Simulation summary

When the reactant adduct in the vapor-phase ligand-exchange step RhF6 + BCl3 → RhClF5 + BCl2F (2S + 1 = 4) is calculated with ωB97X-D3(BJ), the B-F distance (bond that the reaction forms) is 1.41 Å and the B-F Mayer bond order (bond that the reaction forms) is 0.86. When a ligand-exchange intermediate for GaHF2(g) + BH3(g) → GaH2F(g) + BH2F(g) (spin singlet, original and newly formed bonds coexisting) is calculated with ωB97X-D3(BJ), the B-F distance (bond that the reaction forms) is 1.53 Å and the B-F Mayer bond order (bond that the reaction forms) is 0.63. We ran ωB97X-D3(BJ) on the ligand redistribution RuH(O)F3(g) + BH3(g) → RuH2(O)F2(g) + BH2F(g) and found that its B-F distance (new bond in the second product) is 1.32 Å, its B-F Mayer bond order (new bond in the second product) is 1.21 and its Hirshfeld charge on the B in the second product is 0.26 e.